DFT results

r2SCAN meta-GGA gives MnPd₆TiZn₈ (space group I4/mmm) (remark: doubtful) a density of states within about 0.4 eV of the Fermi level of 0.369 states/eV per atom, a spin polarisation near the Fermi level of -8.11 %, a largest spin moment on one atom of 3.875 μB and an energy of mixing from MnPd3Zn4 and TiPd3Zn4 in the P4/mmm structure of -6.305 meV/atom.